{"formula": "LiSb3O4Cl2", "sg": "Amm2", "case": "+3% biaxial strain in the (100) plane, other dimensions held", "xc": "hybrid DFT (HSE06)", "mean nearest-neighbour (NN) spacing [angstrom]": 2.319, "smallest first-neighbour distance of lithium [angstrom]": 2.077, "maximum distance from Li to its first-shell neighbors [angstrom]": 2.077}
{"formula": "AuGaSe2", "sg": "I-42d", "case": "on the lattice of AgGaSe2", "xc": "DFT (r2SCAN)", "mean nearest-neighbour (NN) spacing [angstrom]": 2.491, "avg. NN distance at the Au site (4 neighbors) [angstrom]": 2.625}
{"formula": "HfIrAs", "sg": "#216", "case": "on the lattice of TiIrAs", "xc": "DFT (r2SCAN)", "mean nearest-neighbour (NN) spacing [angstrom]": 2.557, "avg. NN distance at the Hf site (4 neighbors) [angstrom]": 2.557}
{"formula": "NaLiBe2As2", "sg": "#164", "case": "on the lattice of NaLiBe2P2", "xc": "DFT (PBEsol)", "mean nearest-neighbour (NN) spacing [angstrom]": 2.354, "avg. NN distance at the As site (3 neighbors) [angstrom]": 2.106}
{"formula": "Sc2RhNi", "sg": "#123", "case": "on the lattice of Sc2RhPd", "xc": "DFT (r2SCAN)", "mean nearest-neighbour (NN) spacing [angstrom]": 2.813, "avg. NN distance at the Ni site (14 neighbors) [angstrom]": 2.999}
{"formula": "Sc3PTe2", "sg": "I4/mmm", "case": "on the lattice of In3PTe2", "xc": "DFT (PBEsol)", "mean nearest-neighbour (NN) spacing [angstrom]": 2.734, "avg. NN distance at the Sc site (6 neighbors) [angstrom]": 2.986}
{"formula": "Mg2NbO3", "sg": "#71", "case": "on the lattice of Mg2VO3", "xc": "DFT (r2SCAN)", "mean nearest-neighbour (NN) spacing [angstrom]": 2.037, "avg. NN distance at the Nb site (6 neighbors) [angstrom]": 2.207}
{"formula": "Ag2Tl", "sg": "#8", "case": "on the lattice of Ag2Al", "xc": "DFT (r2SCAN)", "mean nearest-neighbour (NN) spacing [angstrom]": 2.775, "avg. NN distance at the Tl site (12 neighbors) [angstrom]": 2.881}
{"formula": "MgYCu2", "sg": "#123", "case": "on the lattice of MgScCu2", "xc": "DFT (r2SCAN)", "mean nearest-neighbour (NN) spacing [angstrom]": 2.707, "avg. NN distance at the Y site (8 neighbors) [angstrom]": 2.892}
{"formula": "Ag3CuIn2", "sg": "Pm", "case": "+0.75% shear strain between [001] and [010]", "xc": "DFT (r2SCAN)", "mean nearest-neighbour (NN) spacing [angstrom]": 2.854, "smallest first-neighbour distance of silver [angstrom]": 2.835, "maximum distance from Ag to its first-shell neighbors [angstrom]": 3.112}
{"formula": "InNbO4", "sg": "#88", "case": "on the lattice of BiNbO4", "xc": "DFT (r2SCAN)", "mean nearest-neighbour (NN) spacing [angstrom]": 1.973, "avg. NN distance at the In site (8 neighbors) [angstrom]": 2.424}
{"formula": "CdPbP2", "sg": "#122", "case": "on the lattice of CdGeP2", "xc": "DFT (r2SCAN)", "mean nearest-neighbour (NN) spacing [angstrom]": 2.431, "avg. NN distance at the Pb site (4 neighbors) [angstrom]": 2.476}